Mo(110), with half a layer of O in threefold hollows (2×1), surface Mo atom (bonded to O and 10 Mo, and to O of the adsorbate; 1.1 Å below the adsorbate-free surface's top heavy atom) beside reacted dicobalt hexacarbonyl tert-butylacetylene (rearranged), coverage 0.55 per nm² / PBEsol ΔSCF on r²SCAN+rVV10 geometries (remark: its lab check passed, but had no case like this; other products may be lower) / core-level Mo 3d5/2 binding energy (from the Fermi level, calibrated to one measured line): 228.21 eV / core-level Mo 3d5/2 binding-energy shift (relative to the substrate's own line): 0.31 eV